First-principles data

HSE06 hybrid DFT gives NaLiMgZn₂Sn₂S₈ [P4̄, no. 81] a calculated band gap of 2.74 eV.
HSE06 hybrid DFT gives CuAlGeSiP₄ [Pc, no. 7] a calculated band gap of 1.32 eV.
HSE06 hybrid DFT predicts that NaSrGaO3 [Pna21] has a calculated band gap of 4.63 eV.
G0W0 with spin-orbit coupling predicts that Ca₃PbSe₃S [Pm3̄m, no. 221] has a calculated band gap of 0.71 eV.